compound, space group, case, theory, unit cell dimension a [Å], lattice constant c [Å], ⟨d⟩ from the doped site to its 3 NNs [Å], relative variation of the volume per atom [%]
AlBNP, "P3m1, #156", "Ge-for-Al substitution, 1 in 9", PBE+D3(BJ), 3.159, 6.399, 1.829, -1.202